{"compound": "Cu", "space_group": "Fm-3m", "system": "cleavage through a sheet of Mn on Cu sites in the (111) plane, 6.03 Mn per nm² or 1 per 3 primitive cells of the plane, neutral cell, cut between atomic planes 2.06 Å apart", "method": "DFT (r2SCAN)", "maximum atomic moment m_max at a rigid cleavage opening of 0.25 Å [Bohr magnetons]": 3.79, "maximum atomic moment m_max at a rigid cleavage opening of 0.45 Å [Bohr magnetons]": 3.82, "maximum atomic moment m_max at a rigid cleavage opening of 0.49 Å [Bohr magnetons]": 3.83, "maximum atomic moment m_max at a rigid cleavage opening of 0.65 Å [Bohr magnetons]": 3.84, "maximum atomic moment m_max at a rigid cleavage opening of 0.9 Å [Bohr magnetons]": 3.86, "maximum atomic moment m_max at a rigid cleavage opening of 1.4 Å [Bohr magnetons]": 3.88}
{"compound": "cobalt", "space_group": "No. 194", "system": "isolated [10-10] nanowire with a diameter of 1.19 nm, made, 46 atoms per unit cell", "method": "DFT-PBEsol", "remark": "a lower magnetic state may have been missed", "largest local magnetic moment on any atom [Bohr magnetons]": 1.88, "minimum atomic magnetic moment m_min (negative when opposite to the largest moment) [Bohr magnetons]": 1.52, "sum of local magnetic moments per 46-atom cell [Bohr magnetons]": 76.76}
{"compound": "trimolybdenum silicide", "space_group": "No. 223", "system": "isolated [110] nanowire with a diameter of 0.43 nm, made, 7 atoms/cell, cell formula Mo₅Si₂", "method": "DFT (r2SCAN)", "remark": "magnetic here, unlike the bulk, perhaps spuriously; functionals differ widely on its moments; a lower magnetic state may have been missed", "largest local magnetic moment on any atom [Bohr magnetons]": 0.79, "minimum atomic magnetic moment m_min (negative when opposite to the largest moment) [Bohr magnetons]": -0.74, "sum of local magnetic moments per 7-atom cell [Bohr magnetons]": 0.01}
{"compound": "silicon carbide", "space_group": "No. 186", "system": "brittle cleavage parallel to the (10-14) crystallographic plane, 4H polytype, cleaved between atomic layers 0.16 Å apart, giving one Si-terminated and one C-terminated surface", "method": "DFT (r2SCAN)", "remark": "may depend on the slab's thickness", "maximum atomic moment m_max in the large-separation limit of rigid cleavage [Bohr magnetons]": 0.86}
{"compound": "Al1 Os1", "space_group": "No. 221", "system": "isolated [100] nanowire with a diameter of 0.83 nm, made, 12 atoms/cell, cell formula Al₆Os₆", "method": "PBEsol on rescaled r2SCAN geometries", "remark": "functionals differ widely on its moments; its moments gain little, and may vanish with more k-points", "largest local magnetic moment on any atom [Bohr magnetons]": 0.00}
{"compound": "nickel", "space_group": "No. 225", "system": "isolated [110] nanowire with a diameter of 0.46 nm, made, 4 atoms per unit cell", "method": "DFT-PBEsol", "largest local magnetic moment on any atom [Bohr magnetons]": 0.85, "minimum atomic magnetic moment m_min (negative when opposite to the largest moment) [Bohr magnetons]": 0.81, "sum of local magnetic moments per 4-atom cell [Bohr magnetons]": 3.32}
{"compound": "ZrSi2", "space_group": "Cmcm", "system": "free-standing 0.93 nm diameter [100] nanowire, 15 atoms per repeat, as Zr5Si10", "method": "RPBE on rescaled r2SCAN geometries", "remark": "partly reconstructed from the ideal cut; its moments gain little, and may vanish with more k-points", "largest local magnetic moment on any atom [Bohr magnetons]": 0.17, "minimum atomic magnetic moment m_min (negative when opposite to the largest moment) [Bohr magnetons]": 0.00, "sum of local magnetic moments per 15-atom cell [Bohr magnetons]": 0.54}
{"compound": "IGZO", "space_group": "No. 160", "system": "brittle cleavage parallel to the (0001) crystallographic plane, ordered-cation R3m structure, cleavage between layers spaced 1.96 Å, terminations O and mixed Ga/O", "method": "DFT (r2SCAN)", "remark": "may depend on the slab's thickness", "maximum atomic moment m_max in the large-separation limit of rigid cleavage [Bohr magnetons]": 0.33}
{"compound": "niobium phosphide", "space_group": "No. 109", "system": "isolated 1.09 nm thick (112) slab, 10 atomic layers thick, inequivalent surfaces, Nb-terminated top covered by an ordered chlorine overlayer at 3.4 atoms nm⁻²", "method": "RPBE on rescaled r2SCAN geometries", "remark": "functionals differ widely on its moments", "largest local magnetic moment on any atom [Bohr magnetons]": 0.29, "minimum atomic magnetic moment m_min (negative when opposite to the largest moment) [Bohr magnetons]": -0.01, "sum of local magnetic moments per 21-atom cell [Bohr magnetons]": 0.45}
{"compound": "HfSi2", "space_group": "Cmcm", "system": "free-standing 0.58 nm diameter [001] nanowire, 6 atoms per repeat, as Hf2Si4", "method": "PBEsol on rescaled r2SCAN geometries", "largest local magnetic moment on any atom [Bohr magnetons]": 0.00}